Simulation summary

According to r²SCAN, hexagonal La2PdCuSi2 (P-6m2, no. 187) (remark: metallic, and in good metals electrons carry most of the heat) has a B/G ratio of 2.18, a longitudinal speed of sound of 4.82 km s⁻¹, a shear sound velocity of 2.57 km s⁻¹, a vm of 2.87 km s⁻¹, a Debye temperature of 305 K and a κph,min of 0.70 W/m-K.
At the r²SCAN level, Ba2SrAl2Si2 (Immm) (remark: metallic, and in good metals electrons carry most of the heat) shows a B/G ratio of 1.53, a longitudinal speed of sound of 4.34 km s⁻¹, a shear sound velocity of 2.57 km s⁻¹, a vm of 2.84 km s⁻¹, a Debye temperature of 272 K and a κph,min of 0.54 W/m-K.
According to r²SCAN+rVV10, tetragonal Rb5AuCl4 (I4/mmm, no. 139) has a B/G ratio of 2.16, a longitudinal speed of sound of 2.81 km s⁻¹, a shear sound velocity of 1.50 km s⁻¹, a vm of 1.68 km s⁻¹, a Debye temperature of 151 K and a κph,min of 0.30 W/m-K.
At the r²SCAN level, hexagonal Y5MgIn3 (P63/mcm, no. 193) (remark: metallic, and in good metals electrons carry most of the heat) shows a B/G ratio of 1.51, a longitudinal speed of sound of 4.44 km s⁻¹, a shear sound velocity of 2.63 km s⁻¹, a vm of 2.92 km s⁻¹, a Debye temperature of 288 K and a κph,min of 0.59 W/m-K.